DFT results

N2NbZr (space group P-6m2) by PBEsol -> density ρ 6.771 g/cm^3, mean nearest-neighbour distance 2.127 Å, unit cell dimension a 3.683 Å, cell parameter along the c axis 4.428 Å, average nearest-neighbor distance at the 5-coordinate Nb site 2.162 Å